Simulation summary

According to PBEsol, Reuss's bound at 300 K, Al2 B2 Mo2 Pd1 (space group Cmmm, no. 65) has a Reuss-averaged bulk modulus at 300 K (PBEsol) of 211.7 GPa. According to r2SCAN+rVV10, AgCd2TaF6 (space group P-31m) has an E_form of -2.43 eV atom⁻¹. At the r2SCAN+D4 level, Ag1 Ga1 Hg1 Se3 (space group C2221, no. 20) shows an E_hull (compound itself excluded from the hull) of 4 meV/atom. At the a calculation of effective masses (r2SCAN on HSE06's structure, without spin-orbit coupling) level, Ag1 Ba2 H6 Li1 (space group P4/mmm, no. 123) shows a hole effective mass in the lightest direction of 0.18 m_e, a hole effective mass in the heaviest direction of 0.50 m_e, a splitting between the top two valence bands at the VBM of 1.75 eV, a minimum energy separation to the next conduction band for states near the CBM of 0.02 eV, a smallest separation ΔE_min to the next band for near-edge hole states of 1.65 eV and a larger of mean m_e* and mean m_h* at the r²SCAN level of 0.54 m_e. According to r2SCAN, of the electrons alone, at long wavelengths, B1 Mg1 Na1 O3 (space group C2/c, no. 15) has a Δn of 0.069 and an optical refractive index of 1.615. According to HSE06, K1 P3 Zn4 (space group R-3m, no. 166) has a calculated min. direct gap of 1.42 eV. According to HSE06, KLiBeF4 (space group R3) has a calculated VBM–CBM gap of 9.19 eV. At the r2SCAN level, O5 Po2 Rb2 (space group Imm2, no. 44) shows an E_form of -1.29 eV atom⁻¹.